Simulation summary

Calculations on the (100) surface of FeNiB2 [Pmn21] (9.2 Å film) with DFT (r2SCAN) (remark: doubtful) yield a density of states within about 0.2 eV of the Fermi level of 0.351 states/eV per atom.